First-principles data

| crystal | space group | system | method | remark | surface energy [J/m2] |
|---|---|---|---|---|---|
| Rb2CuAuCl6 | I4/mmm | (100) surface, 7.0 Å film | DFT-r2SCAN | - | 0.16 |
| MgAuAg3(001) surface | Cmcm | film 8.1 angstroms in thickness | MS-PBEl | doubtful: it includes the strain energy of another functional's geometry | 1.02 |
| In2AlAs3(110) surface | C222_1 | film 5.6 angstroms in thickness | rMS-RPBEl | doubtful: it includes the strain energy of another functional's geometry | 0.57 |
| Pd3CuGa2(110) surface | P4/mmm | film 6.6 angstroms in thickness | DFT-PBEsol | - | 1.11 |
| MnFe2CoPt2(110) surface | P4mm | film 7.4 angstroms in thickness | DFT-PBEsol | - | 2.54 |
| Sc3NiCu2(010) surface | Cmmm | film 6.7 angstroms in thickness | DFT (LDA) | doubtful: it includes the strain energy of another functional's geometry | 1.53 |
| D019 Ni3Sn(10-10) surface | - | film 9.1 angstroms in thickness | WC | doubtful: it includes the strain energy of another functional's geometry | 1.72 |
| TlCl(001) surface | Fm-3m | film 12.7 angstroms in thickness | TM | - | 0.08 |
| Ca2HgSn | Fm-3m | (110) surface, 8.0 Å film | SevenNet-l3i5+D3(BJ) (machine-learned potential) | - | 0.65 |
| CuBi3O6(110) surface | P2/m | film 12.6 angstroms in thickness | HSEsol | doubtful: it includes the strain energy of another functional's geometry | 0.37 |
| MoPd3 | I4/mmm | (100) surface, 5.7 Å film | DFT-r2SCAN | - | 2.24 |
| Pt2Pd3Cu | P4/mmm | (110) surface, 7.8 Å film | EAM (force field) | - | 1.90 |
| TaPt(100) surface | Pmma | film 11.5 angstroms in thickness | DFT-r2SCAN | - | 2.39 |
| BeZn3Se4(11-20) surface | R3m | film 9.7 angstroms in thickness | DFT-r2SCAN | - | 0.39 |
| Mg2Zn3SSe4 | R3m | (11-20) surface, 4.0 Å film | r2SCAN+SOC | doubtful: it includes the strain energy of another functional's geometry | 0.37 |
| LaZrTe3 | C2/m | (110) surface, 7.8 Å film | N12 | doubtful: it includes the strain energy of another functional's geometry | 0.46 |